First-principles data

K4CdAs2 (R-3m) was studied in r²SCAN+rVV10, where its m_h* (ab plane) equals 2.5 m_0 and its hole effective mass along [001] equals 8.6 m_0.